Simulation summary

Calculations on the F-43m InSb (110)/Fm-3m Na2O (110) interface with r²SCAN+rVV10 yield a work of separation of 0.79 J/m^2, a minimum interfacial distance of 2.10 Å and an interfacial dipole energy of 1.96 eV.
Calculations on the P6/mmm MgB2 (10-11)/R-3m BaTiF6 (11-20) interface with r²SCAN+rVV10 with HSE06 band edges (remark: this method failed a lab check: a barrier's change between two metals on one substrate) yield an n-type barrier height of 0.53 eV and a p-type barrier height of 6.11 eV.
With r²SCAN+rVV10 with dielectric-dependent hybrid r²SCAN band edges, we obtain for an I-42d ZnGeAs2 (110)/P-4m2 AlInAs2 (112) [zincblende (110)] junction, lattice match 2 (remark: not checked against measurements) a VBM of ZnGeAs2 relative to AlInAs2 of 0.35 eV and a CBM of ZnGeAs2 relative to AlInAs2 of -0.27 eV.
Calculations on a Pnma Sr2Si (001)/P4/nmm ThOTe (001) junction with r²SCAN+rVV10 with HSE06 band edges yield a VBM of Sr2Si relative to ThOTe of 0.79 eV and a CBM of Sr2Si relative to ThOTe of 1.04 eV.
With dielectric-dependent PBE0, we obtain for a-Y0.8Sc0.2O1.09N0.27/GaN (remark: a learned potential made the glass) a calculated insulator bandgap E_g of 4.002 eV.
With r²SCAN+rVV10 with HSE06 band edges, we obtain for an I-42m Cu2CdSnTe4 (001)/Ibam SiS2 (010) junction a VBM of Cu2CdSnTe4 relative to SiS2 of 2.62 eV and a CBM of Cu2CdSnTe4 relative to SiS2 of -0.74 eV.
With DFT-r2SCAN, we obtain for Gd3Si5 on Si(110), with segregated Mg an interfacial energy γ of 0.91 J/m^2.
Calculations on the I4_1/amd Sn (110)/P6_3/mmc MoS2 (0001) interface with r²SCAN+rVV10 yield a minimum interfacial distance of 3.24 Å and an interfacial dipole energy of -0.41 eV.
Calculations on the P2_1/m Ir4Si5 (001)/Pnma Co2Si (101) interface with r²SCAN+rVV10 yield a work of separation of 4.36 J/m^2, a minimum interfacial distance of 2.21 Å and a junction contact potential of 0.08 eV.
With DFT-r2SCAN, we obtain for the interface between CoZn13 and Ge (111) an interfacial energy γ of 0.74 J/m^2.
Calculations on a W (110) coating on monoclinic tungsten trioxide-structured WO3 (010) with r²SCAN+rVV10 (remark: this method failed its lab check) yield a work of separation of 1.91 J/m^2, a work of adhesion (limited to the metal's work of cohesion) of 1.91 J/m^2 and a wetting angle of 121 °.
Calculations on a-Zr0.7Ti0.3O1.45N0.36/Si with DFT-r2SCAN (remark: a learned potential made the glass; this method failed its lab check) yield an insulator density of 4.899 g cm⁻³ and a relative permittivity of the insulating film at optical frequencies of 5.354.